Pr23Os7Cd4 (space group P63mc) by DFT (r2SCAN) (remark: 4f moments left out) → magnetic moment per atom 0.02 μB/atom
AuGaO2 (space group P63/mmc) by DFT (r2SCAN) → magnetic moment per atom 0.00 μB/atom